r²SCAN predicts that CsCl-type LiPb (r2SCAN-relaxed structure) (remark: the lattice has imaginary phonons at 295 K in one or more functionals) has a Fermi velocity averaged over the Fermi surface of 15.6 ×10⁵ m/s.

rev-vdW-DF2//r2SCAN+rVV10 predicts that tetrakis(dimethylamido)hafnium adsorbed on a full inhibitor layer of butanal (bound by butanal → C4H7O* + ½ H2; 3.8 per nm²) on Ru (0001), bare (A = 1.57 nm² per cell) (remark: not checked against measurements) has a molecular adsorption energy, E(surface + molecule) − E(surface) − E(molecule) of -0.64 eV.

binary-encounter-Bethe (BEB) theory on Hartree-Fock orbitals with an ωB97M-V threshold predicts that gaseous Si2H5 (name: disilanyl radical) (remark: not checked against measurements) has an electron-impact TICS at 70 eV of 8.77 Å², an electron-impact TICS at 100 eV of 8.04 Å², an electron-impact TICS at 200 eV of 5.84 Å², an electron-impact TICS at 500 eV of 3.19 Å² and an electron-impact TICS at 1000 eV of 1.88 Å².

r2SCAN+rVV10 predicts that B₂H₆ adsorbed on hydroxylated monoclinic ZrO₂(-111) with 4.5 × 10¹⁴ bridging OH per cm² (0.75 intact molecules per nm²) (remark: at best metastable, as a reacted form is lower in r2SCAN+rVV10) has a surface deformation energy of 0.02 eV, an adsorbate strain energy (distortion/interaction analysis) of 0.02 eV, an interaction energy of adsorbate and substrate frozen in their adsorbed geometries of -0.58 eV and an E_ads,nl (nonlocal dispersion part of the adsorption energy) of -0.24 eV.

optB88-vdW//rev-vdW-DF2 predicts that CCHCO adsorbed on the Rh(211) surface (remark: the same calculation in rev-vdW-DF2 missed its lab check) has a reaction energy to form it from the gases CH₄, H₂O and H₂ of 3.19 eV.

r2SCAN+rVV10 predicts that H(O) substitutional point defect at the 180° domain wall with (010) wall plane in FE orthorhombic Pca2_1 Hf₀.₅Zr₀.₅O₂ (tetragonal pattern preserved, polar layers aligned, layered cation ordering along c, charge state +1, defect at (0.25, 0.75, 0.25) in the nonpolar parent cell, 3-fold coordinated O site, one defect per 53 Å² of wall area) (remark: not checked against measurements; uncorrected for its images' field, which can attract the wall) has a domain-wall binding energy of the defect (positive = bound) of 0.064 eV and an absolute value of the defect energy difference between the two domains of 0.019 eV.

r2SCAN+rVV10//rev-vdW-DF2 predicts that the reaction MoO2Cl2(g) + H2O(g) → Mo(s) + 3/2 O2(g) + 2 HCl(g) (remark: this method missed its lab check, putting depositions too far uphill) has an electronic energy of reaction of 7.77 eV, a reaction free energy at 200 °C with each gas at 1 bar of 6.68 eV, a reaction free energy at 300 °C with each gas at 1 bar of 6.49 eV and a reaction free energy at 400 °C with each gas at 1 bar of 6.31 eV.

HSE06-D3(BJ)//r2SCAN+rVV10 gives the etch step (*Si)(*SiH)2SiH + HCl(g) → (*Si)(*SiH)2SiCl + H2(g) (HCl replacing H) on Si(110):H (1 H per top Si) (simulation cell of 1.25 nm²) (remark: not checked against measurements) a reactant adsorption energy (negative if bound) of -0.16 eV, a reaction energy from separated reactants to separated products of -0.80 eV and a ΔE (separated reactants → adsorbed products) of -0.11 eV.

r2SCAN+rVV10 predicts that a C atom (bonded to 3 H and 2 Al) of intact adsorbed Al2Me6 on α-cristobalite SiO2(101) with 4.9 single silanols per nm² (coverage 0.61 per nm²) (remark: partly dissociated, with a bond stretched by over 18%) has a length of the shortest carbon–hydrogen bond of 1.09 Å, a maximum C–H bond length of 1.10 Å, a length of the shortest carbon–aluminum bond of 2.01 Å, a maximum C–Al bond length of 2.36 Å and a perpendicular height above the outermost heavy atom of the adsorbate-free substrate of 2.1 Å.

ωB97X-D3(BJ) gives the gas-phase reaction Si(CH3)3(N(CH3)2) + cyclo[CH2SiH2CH2SiH2] → Si(CH3)3(CH2SiH2CH2SiH2N(CH3)2) (second reactant: a molecular model of a carbosilane ring of two Si; surface modeled: a low-k organosilicate) a length of the reacting Si–N bond in the first reactant of 1.74 Å, a MBO(Si–N) for the reacting bond in the first reactant of 1.07, a Hirshfeld charge q_Si in reactant 1 of 0.41 e, a Si–C interatomic distance for the bond undergoing reaction in the second reactant of 1.89 Å, a second-reactant Mayer bond order for the Si–C bond that undergoes reaction of 1.03 and a Si Hirshfeld charge (reaction site, second reactant) of 0.34 e.

GGA-PBEsol gives wurtzite-structure GaN with 41.7% of its cation sites occupied by Lu (fully relaxed, single Ga₂₈Lu₂₀N₄₈ SQS) (remark: not checked against measurements) a √(C33^D/ρ) of 5.19 km s⁻¹.

TASK predicts that an S vacancy near the interface between amorphous HfO₂ and monolayer MoS₂, HfO₂ on top (interface 2, 1.5 Å into the single-layer MoS₂, bonded to 3 Mo) (remark: one site in one model; shallow levels aren't counted; a broken-symmetry spin state) has a stable charge q (EF at the ML MoS₂ VBM) of 1 e and an energetically most favourable defect charge with the Fermi level at the CB edge of a single MoS₂ layer of -1 e.

r2SCAN+rVV10 predicts that polar orthorhombic HfO₂ (S.G. 29, Pca21), 3.12% O site vacancies, uncompensated ((001) film under +2% biaxial epitaxial strain, Hf₃₂O₆₂ cell) has a Born effective charge Z* of Hf (average) of 5.13 e and a Born effective charge Z* of O (average) of -2.65 e.

detailed balance with unit sticking on r2SCAN+rVV10//rev-vdW-DF2 predicts that SiCl3N(C(CH3)(NCH3))(CH3) adsorbed on Si-terminated MnP-type RhSi(011) (axes b < a < c) (remark: the same calculation in rev-vdW-DF2 missed its lab check on binding energies; a lower, chelated state may have been missed) has a common logarithm of the desorption rate coefficient k_des in s⁻¹ at 200 °C of 3.9, a common logarithm of the desorption rate coefficient k_des in s⁻¹ at 300 °C of 6.6 and a common logarithm of the desorption rate coefficient k_des in s⁻¹ at 400 °C of 8.5.

HSE gives F on O's site in amorphous In-Ga-Zn oxide (In:Ga:Zn = 1:3:6) (at an O site originally bonded to In at 2.12 Å, Zn at 2.15 Å, In at 2.29 Å, In at 2.41 Å, Fermi level at the conduction band minimum, against ½F2 and ½O2) (remark: a learned potential made the glass; not checked against measurements; one site in one model) a charged-state formation energy (q = +1) of -1.15 eV and a charged-state formation energy (q = -1) of -0.56 eV.

r²SCAN predicts that substitutional Rh on the Al site in alpha-Al₂O₃ [R-3c, #167] (total magnetization (μB): 2 for q = +2, 1 for q = +1) (remark: such values missed their lab check) has a 1D effective phonon energy ħΩ, charge +2, +2/+1 CCD of 64 meV, a structural relaxation energy of the q = +1 state from the atomic positions of the q = +2 state of 0.80 eV, a SHR in charge state +1, from the geometry of charge state +2 of 9.5, a 1D effective phonon energy ħΩ, charge +1, +2/+1 CCD of 70 meV and an emission FWHM at 0 K for electron capture in charge state +2 of 0.64 eV.

ωB97M-V//ωB97X-D3(BJ) predicts that gaseous TaI5 (name: tantalum pentaiodide) (remark: not checked against measurements; probably a little low, as the bonds to iodine come out too short) has a vertical electron affinity (VEA) of 3.08 eV.

r²SCAN gives an O atom (bonded to 1 In and 2 Ga; 3.82 Å from the defect) at interstitial H (charge +1; as a hydroxyl; nearest metals Ga at 2.4 Å, Ga at 2.4 Å, Ga at 2.7 Å, Ga at 2.8 Å and Ga at 3.0 Å) in non-crystalline In-Ga oxide of metal composition In:Ga = 1:2 (remark: not checked against measurements; a learned potential made the glass; includes a lasting rearrangement of the glass; without the cell's charged background, about 0.2 eV higher per unit of positive charge; with the core hole its sign may differ) an initial-state oxygen 1s core-electron binding energy minus its mean value in the film without defects of -0.09 eV and a change in the atom's initial-state O 1s binding energy on introducing the defect of -0.06 eV.

ωB97X-D3(BJ) predicts that the gas-phase oxygen transfer CoCp(CO) + N2O → CoOCp(CO) + N2 (remark: a species has a lower, rearranged form) has a Co-O bond length in the first product (bond formed by the reaction) of 1.66 Å, a Mayer bond order between the newly bonded Co and O atoms in the first product of 1.45 and a first product's Hirshfeld charge on cobalt of 0.14 e.

DD-r2SCAN predicts that interstitial O in HfZrO4 [Pc] (an ordered alloy, in its lowest form at each charge) (remark: not checked against measurements) has a (0/2-) transition level above the valence band of 2.62 eV, a pressure dependence of the (0/-2) level above EV, d(ET − EV)/dP of 2 meV/GPa and a pressure coefficient of the energy separation from the (0/-2) level up to the CBM of 11 meV/GPa.

r²SCAN predicts that an extra Mg atom in amorphous Al2O3 (charge +2, mean over cells) (remark: a learned potential made the glass) has a Bader charge of Mg at the start of migration of 1.76 e, a net spin moment at the start of migration of 0 μB, a nearest-neighbour distance of Mg in the initial state of migration of 1.98 Å and a distortion energy of the amorphous matrix in the initial state of migration of 2.90 eV.

HSE06 on r2SCAN geometries predicts that a Ga atom (neighbours O at 1.86, 1.87, 1.87 and 1.88 Å; nearest metal Ga at 2.84 Å; 4.26 Å from the defect) at an O vacancy (charge +1; the missing O was bonded to 2 Ga and 2 Zn; nearest metals Zn at 1.9 Å, Ga at 2.0 Å, Ga at 2.5 Å, Zn at 2.6 Å and Zn at 3.1 Å) in amorphous Ga-Zn oxide (Ga:Zn = 1:1) (remark: not checked against measurements; a learned potential made the glass; this method's Ga and In couplings were 30 to 70% too small in two measured radicals; the isotropic part lacks core polarization; this form is never the stable one in HSE06) has an A_iso(⁶⁹Ga) of 74.6 MHz, a ⁶⁹Ga principal HFCC (smallest in magnitude) of 71.0 MHz, a principal ⁶⁹Ga HFCC (middle in magnitude) of 71.3 MHz and a ⁶⁹Ga hyperfine principal value (largest in magnitude) of 81.4 MHz.

ωB97M-V/SMD//B3LYP-D4 with no outer waters and a literature proton hydration energy gives the aqueous hydrolysis step [Si(C₃H₂O₄)(OH)₃]⁻ + H₂O → [Si(C₃H₂O₄)(OH)₄]²⁻ + H⁺ (ligand, in any protonation state: malonate) (remark: this method missed its lab check; the method's mean absolute error on like measurements is 4.1 log units) an ionisation constant pKa at 25 °C of 7.7 and a standard Gibbs free energy of reaction at 25 °C of 43.8 kJ/mol.

r²SCAN gives KAu₄Sn₂ [I-4c2, #120] (r2SCAN-relaxed structure) a G/A (ballistic) across (001) of 0.489 ×10¹⁵ S/m², a G/A (ballistic) across (100) of 0.340 ×10¹⁵ S/m², a G/A (ballistic) across (110) of 0.346 ×10¹⁵ S/m², a G/A (ballistic) across (101) of 0.446 ×10¹⁵ S/m² and a G/A (ballistic) across (111) of 0.423 ×10¹⁵ S/m².